formula; symmetry; case; functional; result
NiAgCu12Ge2; Imm2, #44; -2.4% biaxial strain in the (001) plane; r²SCAN; "unit-cell edge length a 5.049 Å; lattice parameter b 8.238 Å; c lattice constant 9.172 Å; mass density 9.351 g/cc; nearest-neighbor distance averaged over all atoms 2.486 Å; minimum distance from Cu to its nearest neighbors 2.455 Å"
FeInO4; I41md; -; HSE12s; "computed smallest direct gap 0.725 eV; max. atomic spin moment ms 3.381 Bohr magnetons"